DFT results

When Y,Sc-codoped polar orthorhombic (Pca2_1) HfO2 with Y on 6.25% and Sc on 6.25% of the cation sites and compensating vacancies on 3.12% of the O sites (stress-free, one quasi-random Hf28Y2Sc2O62 cell, uniform polarization reversal with oxygen crossing the cation planes, through Pbcm) is calculated with r2SCAN+rVV10, the volume per cation site (at the transition state) is 32.85 Å³ and the theoretical band gap (at the transition state) is 3.8 eV.
We ran scalar-relativistic r2SCAN on the Ru + Tl system (two neutral atoms in free space) (lowest electronic state found, spin-unrestricted) and found that its net number of unpaired spins (0.9 Å apart) is 1, its net number of unpaired spins (1 Å apart) is 1, its net number of unpaired spins (1.1 Å apart) is 1, its net number of unpaired spins (1.3 Å apart) is 1, its net number of unpaired spins (1.4 Å apart) is 1 and its net number of unpaired spins (1.5 Å apart) is 1.
When O_i in a-In-Ga-Zn-O (In:Ga:Zn = 10:1:1) (at a site where it rests at charge 0 as a peroxide ion, with O bonded to In at 2.24 Å, Ga at 2.26 Å, In at 2.27 Å, and O bonded to In at 2.14 Å, In at 2.29 Å, Fermi level at the conduction band minimum, against ½O2) is calculated with HISS (remark: a learned potential made the glass; not checked against measurements, and a related check on crystals missed; a single hole may be bound too weakly; one site in one model), the formation energy (charge -1) is 0.32 eV.
When manganese on the gallium sublattice at the Ga-core 90° Shockley partial dislocation in cubic gallium monoarsenide (F-43m) (Burgers vector 1/6⟨112⟩, line along ⟨110⟩, glide plane (111), core structure: glide set, with the double-period reconstruction, one defect per 16.0 Å of line) is calculated with HSE06 on r2SCAN geometries (remark: not checked against measurements; includes the potential of a charged line, which depends on the cell), the transition level above the bulk valence band (+1/-1, at the core) is 0.73 eV.
When one Fe atom on free-standing monolayer h-BN with a 21.8° tilt boundary of pentagons and heptagons, with N-N bonds is calculated with RPBE on r2SCAN+rVV10 geometries (remark: not checked against measurements; a trap on the path costs more to leave; from below, a trap on the path costs more to leave), the barrier to pass through the sheet from where it lands (from above) is 0.82 eV and the barrier to pass through the sheet from where it lands (from below) is 1.01 eV.
We ran HSE06 + transition-state theory with a kT/h prefactor on oxygen vacancy near the a-SiO2/a-InGaZnO4 interface (model 2) (1.2 Å into the amorphous InGaZnO4 from interface 1, total charge +2, reaction: H in the O vacancy + H on a nearby anion → the vacancy + H2) (remark: one path at one site in one model; the reactants have a lower arrangement; not checked against measurements) and found that its log10 of the zero-point-corrected forward rate per second (at 125 °C) is 1.8 and its log10 of the zero-point-corrected forward rate per second (at 400 °C) is 6.6.
We ran r2SCAN molecular dynamics on one impact of a neutral 5 eV Cl atom on adsorbate-free W(110) (incident along the normal, aimed at a point 0.1 Å from the highest W atom, on a line that passes 0.10 Å from W at the top and 1.48 Å from W 2.1 Å below the top, slab at 0 K, depths below the host's highest atom, negative above it) (remark: one trajectory, not a mean) and found that its depth of the projectile (at 62.2 fs) is -2.97 Å.
When a 4-atom In cluster on a free monolayer of MoS2, with one top S in 16 missing (lowest form found, unreacted with the surface) is calculated with rev-vdW-DF2 (remark: the same calculation in r2SCAN+rVV10 missed its lab check; each separated part has a vacancy of its own; the flat form isn't level), the binding energy per atom against isolated adatoms (positive if bound) is -0.24 eV, the energy to detach one atom as an isolated adatom is -0.25 eV and the energy to split into adsorbed clusters of 2 and 2 atoms is -0.17 eV.
When N_i in cubic nickel monoaluminide (Pm-3m) (under 1 bar of N2, if no compound forms) is calculated with r2SCAN+rVV10 on rescaled r2SCAN geometries (remark: not checked against measurements), the log10 of the solubility in N atoms per host atom (100 °C) is -23.2, the log10 of the solubility in N atoms per host atom (400 °C) is -14.7 and the log10 of the solubility in N atoms per host atom (800 °C) is -10.7.
When the C54 TiSi2 (011) twin boundary with interstitial fluorine (0.88 solute atoms per nm², with a the shortest axis and c the longest) is calculated with PBEsol + Landauer transport (remark: the same calculation in r2SCAN missed its lab check on pure metals' clean boundaries), the specific resistance added to the clean boundary's is 0.284 fΩ m², the specific resistance is 1.06 fΩ m², the mean electron reflection probability is 39.4 % and the Landauer conductance per area is 0.3707 ×10¹⁵ S/m².
When tricarbonyl(trimethylenemethane)ruthenium adsorbed on a full inhibitor layer of thiophene (bound by thiophene → C4H4S*; 2.5 per nm²), less one molecule per cell, on Ru(0001) (clean surface) (1.57 nm² cell) is calculated with r2SCAN+rVV10 (remark: not checked against measurements; it binds more strongly between the inhibitors), the molecular adsorption energy (negative if bound) is -0.85 eV.
We ran rev-vdW-DF2 on an adlayer of MoCp on Mo/Si-terminated tetragonal MoSi2(110) (1.61 nm² cell) (remark: not checked against measurements) and found that its mean formation energy per adsorbate (0.6 per nm², against Mo(s), CH4(g) and H2(g)) is 5.02 eV, its mean formation energy per adsorbate (1.9 per nm², against Mo(s), CH4(g) and H2(g)) is 4.65 eV, its mean formation energy per adsorbate (2.5 per nm², against Mo(s), CH4(g) and H2(g)) is 4.81 eV, its mean formation energy per adsorbate (3.7 per nm², against Mo(s), CH4(g) and H2(g)) is 4.96 eV and its mean formation energy per adsorbate (4.3 per nm², against Mo(s), CH4(g) and H2(g)) is 5.07 eV.
When tetragonal (P42/nmc) Hf0.5Zr0.5O2 with Sc on 6.25% of the cation sites and compensating vacancies on 1.56% of the O sites (clamped to the polar phase's (111) plane at +3% biaxial strain, in its own lowest orientation, one quasi-random Hf15Zr15Sc2O63 cell) is calculated with HSE06 on r2SCAN+rVV10 geometries (remark: not checked against measurements; the tetragonal cell is distorted, and is tetragonal only on average), the theoretical band gap (counting any defect levels) is 5.5 eV.
We ran HSE06 (relaxed in HSE06) on absorbed moisture (a single H2O, molecular or as two -OH groups) in low-density amorphous InGaZnO4 at 5.24 g/cc (at a site beside a void where it rests at charge 0 as two hydroxyls, with O bonded to Zn at 2.11 Å, In at 2.19 Å, Zn at 2.23 Å, and O bonded to Zn at 1.95 Å, Zn at 1.95 Å, Fermi level at the conduction band minimum, against water vapour) (remark: a learned potential made the glass; not checked against measurements, and a related check on crystals missed; without dispersion; one site in one model) and found that its formation energy (charge 0) is -1.00 eV.
When hydrogen interstitial in a-Ga2O3 (charge -1, with H bonded to Ga at 1.54 Å, Ga at 1.86 Å, and 2.27 Å from the nearest O) is calculated with DFT (r2SCAN) (remark: a learned potential made the glass; this method's wavenumbers just missed their lab check), the highest harmonic wavenumber of H is 2105 cm-1 and the Bader charge of H is -0.44 e.
We ran DFT (r2SCAN) on the fcc Rh(111) junction with an Si areal density of 3.6 × 10¹⁸ m⁻² between the two Rh leads (listed from the bottom up, close-packed rows parallel, the two leads aligned) (remark: an idealized interface; a lower structure may exist) and found that its net Bader charge per area of the Si is 2.7 e/nm².
When As on Al's site in wurtzite AlN (P63mc) (charge -1, spin 1/2, about Cs symmetry, nucleus: Al with 4 N at 1.87 to 1.88 Å, 3.2 Å from the atom with the most spin, mean of 2 alike) is calculated with PBEsol on HSE06 geometries (remark: this charge is never the stable one), the quadrupole coupling eQVzz/h of ²⁷Al is 2.72 MHz and the net spin on the atom (in its Voronoi cell) is 0.004 electrons.
When the aqueous-phase scission of the Si-O linkage by H2SO4 in the Si(CH3)(OH)2-OSiH3 cluster representing a low-κ SiCOH dielectric (3 further explicit waters, etchant at 1 mol/L, its parts already together, associative path) is calculated with r2SCAN-D4/SMD//B3LYP-D4 (remark: this method missed its lab check), the Gibbs energy barrier at 25 °C (largest rise from the reactants or any minimum reached first) is 78.3 kJ/mol and the log10 of the Eyring rate per bond in s⁻¹ (25 °C, 1 mol/L of preassociated etchant) is -0.9.
We ran r2SCAN+rVV10 on polar orthorhombic (Pca21) HfO2 with Sr on 3.12% of the cation sites and compensating vacancies on 1.56% of the O sites ((111) film at 0% biaxial strain, one quasi-random Hf31SrO63 cell, single domain, axis 1 the long one and 3 along the polarization as counted from fluorite) (remark: not checked against measurements) and found that its piezoelectric constant e33 is -1.40 C/m², its piezoelectric constant e31 is -1.47 C/m², its piezoelectric constant e32 is -1.54 C/m², its piezoelectric constant e15 is -0.24 C/m² and its piezoelectric constant e24 is 0.55 C/m².
When SiH2Cl2 + Si2Cl6 → SiHCl2SiCl3 + SiHCl3 (silylation, gas phase) is calculated with r2SCAN-D4//ωB97X-D3(BJ) (remark: not checked against measurements), the activation enthalpy at 298 K (from separated reactants, singlet path) is 258.8 kJ/mol.
When an unsupported (001) film with a thickness of 0.84 nm, made of orthorhombic nickel monosilicide (Pnma) (12 atomic layers, both faces Si-terminated and cut 0.59 Å above the next Ni layer, with 5.9 O atoms/nm² adsorbed in an ordered layer on the top face, 300 K, current along [100]) is calculated with DFT (r2SCAN) (remark: not checked against measurements), the ballistic conductance per width is 4.95 G₀/nm, the ballistic conductance per cross-sectional area is 0.459 ×10¹⁵ S/m², the ratio to the bulk's ballistic conductance per area is 0.709 and the ratio to the bulk's conductivity (at the same constant relaxation time) is 0.427.
We ran a collision-limit estimate on ωB97M(2)//PBE0-D3(BJ) on the gas-phase reaction CuCp(PEt3) → CuCp + PEt3 (remark: not checked against measurements) and found that its log10 of an upper bound on the high-pressure rate constant in s⁻¹ (200 °C) is -10.1, its log10 of an upper bound on the high-pressure rate constant in s⁻¹ (300 °C) is -5.2 and its log10 of an upper bound on the high-pressure rate constant in s⁻¹ (400 °C) is -1.7.
We ran ωB97M-V//ωB97X-D3(BJ) on gaseous ZnCl(NEt2) (name: chloro(diethylamido)zinc) and found that its change in the cation's energy on relaxing from the neutral's geometry is -0.17 eV.
We ran PBE0-D3(BJ) on r2SCAN+rVV10 geometries on the reaction Si-N + H2 → Si-H + H-N of one molecule with one Si-N bond in amorphous hydrogenated silicon-rich nitride (SiN:H) with 13 atomic percent hydrogen (simulation cell Si52N56H16) (at the bond with the lowest transition state found) (remark: barely checked against measurements; the glass is a bond-switching model; probably about 0.2 eV too low, to judge by coupled cluster on molecules) and found that its activation barrier (from the molecule's lowest state beside the bond) is 1.23 eV.